Simulation summary

tetragonal HfRuTiSi2 (I-4m2) by HSE06 -> density of states N(E) averaged over approximately E_F ± 0.2 eV 0.410 states/eV per atom, G_Hill 64.89 GPa, aggregate Young's modulus Y (VRH) 174.3 GPa, c11 249.6 GPa, c12 145.1 GPa, c13 140.1 GPa
In2BNAs2 (P3m1) by PBEsol -> density of states N(E) averaged over approximately E_F ± 0.2 eV 0.134 states/eV per atom, G_Hill 28.16 GPa, aggregate Young's modulus Y (VRH) 75.74 GPa, c11 114.6 GPa, c12 53.29 GPa, c13 57.02 GPa
hexagonal MgGa2 (P-62m) by PBEsol -> density of states N(E) averaged over approximately E_F ± 0.2 eV 0.392 states/eV per atom, ħω_p (directional average) 9.161 eV, intraband plasma frequency ω_p (E ∥ ab) 8.970 eV, c-axis Drude plasma frequency 9.530 eV, mean ρ_0 × λ over crystal directions 7.508 10⁻¹⁶ Ω m², (ρλ)_ab 7.968 10⁻¹⁶ Ω m²
rhombohedral CuSnS3 (R-3) by rSCAN -> density of states N(E) averaged over approximately E_F ± 0.2 eV 0.652 states/eV per atom
tetragonal TaRu2Si (P4/mmm), using the WRu2Si cell parameters by WC -> density of states N(E) averaged over approximately E_F ± 0.2 eV 0.719 states/eV per atom, Fermi velocity averaged over the Fermi surface 4.879 10⁵ m/s
B33 NiTi (Cmcm), -0.5% biaxial strain in the (001) plane by LDA -> density of states N(E) averaged over approximately E_F ± 0.2 eV 0.724 states/eV per atom, Fermi velocity averaged over the Fermi surface 2.079 10⁵ m/s
orthorhombic ordered ScP0.25As0.75 (Cmmm) by r²SCAN -> density of states N(E) averaged over approximately E_F ± 0.2 eV 0.107 states/eV per atom
tetragonal Hf2Zr2CN3 (P4/mmm), using the Hf2Nb2CN3 cell parameters by LDA -> density of states N(E) averaged over approximately E_F ± 0.2 eV 0.259 states/eV per atom
tetragonal BaAgAl (P4/nmm), using the BaAgSn cell parameters by PBEsol -> density of states N(E) averaged over approximately E_F ± 0.2 eV 0.990 states/eV per atom, ħω_p (directional average) 3.017 eV, intraband plasma frequency ω_p (E ∥ ab) 3.443 eV, c-axis Drude plasma frequency 1.895 eV, mean ρ_0 × λ over crystal directions 18.99 10⁻¹⁶ Ω m², (ρλ)_ab 15.50 10⁻¹⁶ Ω m²
TaNb5Fe2 (I4/mmm) by LDA (VWN) -> density of states N(E) averaged over approximately E_F ± 0.2 eV 0.813 states/eV per atom, spin polarization ratio near the Fermi energy 10.92 %, highest spin moment of any atom 0.804 μB
cubic Ba2IrNiO6 (Fm-3m), (001)-plane biaxial strain: +3%, cell clamped out of plane by LDA -> density of states N(E) averaged over approximately E_F ± 0.2 eV 0.674 states/eV per atom, spin polarization ratio near the Fermi energy 21.19 %, highest spin moment of any atom 1.527 μB
trigonal ZrTaSnS6 (P3m1), using the ZrTaSnSe6 cell parameters by rVV10 -> density of states N(E) averaged over approximately E_F ± 0.2 eV 0.363 states/eV per atom
trigonal ordered Nb0.5Ta0.5SiC2 (P3m1), ε = -2.4% along [11-20], all other strain components zero by r2SCAN+SOC -> density of states N(E) averaged over approximately E_F ± 0.2 eV 0.356 states/eV per atom, strain energy 9.209 meV per atom, σ (uniaxial, tension positive) -10.19 GPa
tetragonal YNiHgGe2 (I-4m2), (001) plane strained biaxially by +0.75% by LDA -> density of states N(E) averaged over approximately E_F ± 0.2 eV 0.249 states/eV per atom, strain energy 0.870 meV per atom, ⟨σ_∥⟩ (tension positive) 1.013 GPa
tetragonal Ta2ZnAl (I4/mmm), using the Ta2AuAl cell parameters by r²SCAN -> density of states N(E) averaged over approximately E_F ± 0.2 eV 0.436 states/eV per atom, ħω_p (directional average) 5.744 eV, intraband plasma frequency ω_p (E ∥ ab) 6.319 eV, mean ρ_0 × λ over crystal directions 11.19 10⁻¹⁶ Ω m², (ρλ)_ab 9.773 10⁻¹⁶ Ω m²
tetragonal CuGaAl (I4mm) by TPSS -> density of states N(E) averaged over approximately E_F ± 0.2 eV 0.337 states/eV per atom, Fermi velocity averaged over the Fermi surface 12.04 10⁵ m/s, total energy with respect to the F-43m structure 33.93 meV per atom
monoclinic Ba2LaZrO6 (C2/m) by optB86b-vdW -> density of states N(E) averaged over approximately E_F ± 0.2 eV 1.077 states/eV per atom
Ti6CSb (R-3) by optB88-vdW -> density of states N(E) averaged over approximately E_F ± 0.2 eV 0.706 states/eV per atom
tetragonal InBSb2 (P-4m2), uniaxial strain ε = +0.8% along [001] by WC -> density of states N(E) averaged over approximately E_F ± 0.2 eV 0.145 states/eV per atom
cubic AgAuSn (F-43m) by LDA -> density of states N(E) averaged over approximately E_F ± 0.2 eV 0.360 states/eV per atom, Fermi velocity averaged over the Fermi surface 11.39 10⁵ m/s
tetragonal FePtNi (I4mm), (110)-plane biaxial strain: +2.4%, cell clamped out of plane by AM05 -> density of states N(E) averaged over approximately E_F ± 0.2 eV 0.860 states/eV per atom, Fermi velocity averaged over the Fermi surface 3.827 10⁵ m/s, spin polarization ratio near the Fermi energy -52.81 %, highest spin moment of any atom 2.940 μB
monoclinic ordered La3As1.5P0.5 (Cm), uniaxial strain ε = +1% along [100] by PBEsol -> density of states N(E) averaged over approximately E_F ± 0.2 eV 0.901 states/eV per atom, strain energy 0.452 meV per atom, σ (uniaxial, tension positive) 0.400 GPa
cubic Ti7AlN2 (Fm-3m) by r2SCAN+SOC -> density of states N(E) averaged over approximately E_F ± 0.2 eV 0.998 states/eV per atom
ZrAs (P63/mmc), started as NiAs type by WC -> density of states N(E) averaged over approximately E_F ± 0.2 eV 0.607 states/eV per atom, Fermi velocity averaged over the Fermi surface 4.213 10⁵ m/s